Crystal; Space group; Method; Onset of strong absorption (10 per μm) [eV]; Reflectance at 589 nm [%]; Refractive index at 589 nm; Extinction coefficient at 589 nm; Refractive index at 193 nm; Extinction coefficient at 193 nm
SrMg2As2; I4/mmm, No. 139; MN15-L; 2.110; 38.03; 4.166; 0.449; 1.145; 2.084